First-principles data

As2O5 (space group P41212) / HSE06 hybrid DFT / calculated band gap 3.7 eV
Al2Sb3F15 (space group R3) / r2SCAN meta-GGA / calculated band gap 5.6 eV
FeMoF6 (space group P2/c) / r2SCAN+U / energy gain ΔE of the spin-spiral (SS) state vs. the lowest collinear state 0.0 meV per magnetic atom / relative reduction in the energy cost of a spin twist due to competing magnetic couplings 20 % / canting angle from collinear alignment of the spin spiral's closest spins that rotate relative to each other 0.00 deg / magnitude of the spin-spiral wave vector q 0 ° per nm
MgCdGe2As2P2 (space group C2) / HSE06 hybrid DFT / calculated direct band gap 1.68 eV